Calculated properties

Compound  Space group  System  Method  Remark  Energy relative to the R-3m order with 0% unlike pairs [meV/atom]
In1 Sc1 Se1 Te2  R-3m, no. 166  R-3m order with 33% unlike pairs  MACE-MPA-0 (machine-learned potential)  doubtful: it includes the strain energy of another functional's geometry  10.88